Simulation summary

crystal  system  functional  remark  result
amorphous mixed oxide of indium, gallium and zinc in the atomic proportions 2:1:1  O atom (bonded to 2 In and 2 Ga; 3.17 Å from the defect) at an O vacancy (charge +2; the missing O was bonded to 2 In, 1 Ga and 1 Zn; nearest metals In at 2.1 Å, Ga at 2.4 Å, In at 2.7 Å, Zn at 2.7 Å and In at 3.5 Å)  r²SCAN  such values missed their lab check; a learned potential made the glass  quadrupole coupling C_Q of ¹⁷O 2.74 MHz; field-gradient asymmetry η 0.80
amorphous mixed oxide of indium, gallium and zinc in the atomic proportions 5:1:3  O atom (bonded to 3 In and 1 Zn; 2.75 Å from the defect) (the lower in coupling of 2 such) at an O vacancy with one H 2.5 Å away (charge -1; as H on metal; the missing O was bonded to 2 In, 1 Ga and 1 Zn; the metals nearest to the vacant site are In at 1.8 Å, In at 1.9 Å, In at 2.7 Å, In at 3.3 Å and Ga at 3.6 Å)  LAK on r2SCAN geometries  such values missed their lab check; a learned potential made the glass; it may ionize in a larger cell; metals trap two of the electrons, and in HSE06 such forms are almost never as stable as charge +1  quadrupole coupling C_Q of ¹⁷O 0.76 MHz
amorphous In-Zn-O with In:Zn = 2:1  O atom (bonded to 2 In and 1 Zn; 3.26 Å from the defect) at an O vacancy with one H 2.5 Å away (charge -1; as H on metal; the missing O was bonded to 4 In; the metals nearest to the vacant site are In at 1.6 Å, In at 1.9 Å, In at 2.4 Å, In at 2.6 Å and Zn at 3.6 Å)  HSE06 on r2SCAN geometries  such values missed their lab check; a learned potential made the glass; it may ionize in a larger cell; metals trap two of the electrons, and in HSE06 such forms are almost never as stable as charge +1  quadrupole coupling C_Q of ¹⁷O 4.97 MHz
amorphous Ga2O3  O atom (bonded to 3 Ga; 3.40 Å from the defect) at an O vacancy (charge +2; the missing O was bonded to 3 Ga; nearest metals Ga at 1.6 Å, Ga at 2.0 Å, Ga at 2.1 Å, Ga at 3.6 Å and Ga at 3.6 Å)  r²SCAN  such values missed their lab check; a learned potential made the glass; includes a lasting rearrangement of the glass  quadrupole coupling C_Q of ¹⁷O 4.67 MHz; field-gradient asymmetry η 0.89
amorphous mixed oxide of indium, gallium and zinc in the atomic proportions 1:1:2  O atom (bonded to 3 In and 1 Zn at 1.95 to 2.29 Å), defect-free, melt-quenched sample 7  r²SCAN  such values missed their lab check; a learned potential made the glass  quadrupole coupling C_Q of ¹⁷O 1.97 MHz; field-gradient asymmetry η 0.20
amorphous mixed oxide of indium, gallium and zinc in the atomic proportions 5:1:6  O atom (bonded to 3 In at 2.03 to 2.22 Å), defect-free, melt-quenched sample 5  r²SCAN  such values missed their lab check; a learned potential made the glass  quadrupole coupling C_Q of ¹⁷O 4.61 MHz; field-gradient asymmetry η 0.58
amorphous In-Zn-O with In:Zn = 1:2  O atom (bonded to 2 In and 2 Zn; 2.75 Å from the defect) at interstitial H (charge -1; as H on metal; nearest metals In at 1.9 Å, In at 2.0 Å, Zn at 2.8 Å, In at 2.9 Å and Zn at 3.1 Å)  HSE06 on r2SCAN geometries  such values missed their lab check; a learned potential made the glass; usually not the lowest form at this charge  quadrupole coupling C_Q of ¹⁷O -3.11 MHz
amorphous mixed oxide of indium, gallium and zinc in the atomic proportions 1:4:1  O atom (bonded to 1 In and 2 Ga; 2.61 Å from the defect) at interstitial H (charge -1; as H on metal; nearest metals Zn at 1.7 Å, In at 1.8 Å, Ga at 2.8 Å, Ga at 2.9 Å and Ga at 3.4 Å)  r²SCAN  such values missed their lab check; a learned potential made the glass; usually not the lowest form at this charge  quadrupole coupling C_Q of ¹⁷O 4.53 MHz; field-gradient asymmetry η 0.17